First-principles data

formula  system  theory  remark  a_iso(¹¹⁵In) [MHz]  principal ¹¹⁵In hyperfine coupling constant of least magnitude [MHz]  principal hyperfine parameter Aii of ¹¹⁵In (second largest in magnitude) [MHz]  largest-magnitude eigenvalue of the In-115 hyperfine matrix [MHz]
amorphous InGaZnO4 quenched at 3 K/ps  In atom (neighbours O at 2.07, 2.08, 2.15, 2.19 and 2.30 Å; nearest metal Ga at 3.04 Å; 4.04 Å from the defect) at an O vacancy (charge +1; the missing O was bonded to 1 In, 1 Ga and 1 Zn; nearest metals Ga at 1.9 Å, In at 2.1 Å, Zn at 2.2 Å, Ga at 3.6 Å and Ga at 3.7 Å)  r2SCAN  not checked against measurements; a learned potential made the glass; this method's Ga and In couplings were 30 to 70% too small in two measured radicals; the isotropic part lacks core polarization; this form is never the stable one in HSE06  51.1  50.7  51.0  51.6